Computed values

With r2SCAN+rVV10, we obtain for CaPTe<sub>3</sub> in P2<sub>1</sub>/c an average Bader volume per Ca atom of 15.4 Å³, an average Bader volume per P atom of 18.6 Å³ and an average Bader volume per Te atom of 39.8 Å³.
With r2SCAN+U, we obtain for Mo<sub>3</sub>Zn<sub>2</sub>O<sub>8</sub> in P6<sub>3</sub>mc an average Bader volume per Zn atom of 9.6 Å³, an average Bader volume per Mo atom of 9.9 Å³ and an average Bader volume per O atom of 11.8 Å³.
Calculations on C4H4Mn3O10P2 in P-1 with r2SCAN+U+rVV10 yield an average Bader volume per Mn atom of 10.4 Å³, an average Bader volume per H atom of 5.7 Å³, an average Bader volume per C atom of 7.9 Å³, an average Bader volume per P atom of 3.4 Å³ and an average Bader volume per O atom of 14.9 Å³.
Calculations on V<sub>2</sub>MnBaO<sub>8</sub> in P-3 with r2SCAN+U yield an average Bader volume per Ba atom of 23.9 Å³, an average Bader volume per Mn atom of 6.5 Å³, an average Bader volume per V atom of 7.6 Å³ and an average Bader volume per O atom of 15.3 Å³.
Calculations on Cr<sub>2</sub>Mn<sub>3</sub>Ca<sub>2</sub>Ba<sub>7</sub>O<sub>20</sub> in C2/m with r2SCAN+U yield an average Bader volume per Ba atom of 23.3 Å³, an average Bader volume per Ca atom of 11.1 Å³, an average Bader volume per Mn atom of 6.6 Å³, an average Bader volume per Cr atom of 7.6 Å³ and an average Bader volume per O atom of 14.2 Å³.
Calculations on RhIr2Sn4 in R-3m with r2SCAN yield an average Bader volume per Rh atom of 19.4 Å³, an average Bader volume per Ir atom of 23.1 Å³ and an average Bader volume per Sn atom of 19.1 Å³.
Calculations on LiK<sub>3</sub>SiO<sub>4</sub> in P2<sub>1</sub>/c with r2SCAN yield an average Bader volume per K atom of 19.0 Å³, an average Bader volume per Li atom of 3.0 Å³, an average Bader volume per Si atom of 2.9 Å³ and an average Bader volume per O atom of 18.5 Å³.
With r2SCAN, we obtain for NbNa<sub>2</sub>PN<sub>4</sub> in I-4 an average Bader volume per Na atom of 9.2 Å³, an average Bader volume per Nb atom of 12.1 Å³, an average Bader volume per P atom of 3.7 Å³ and an average Bader volume per N atom of 18.5 Å³.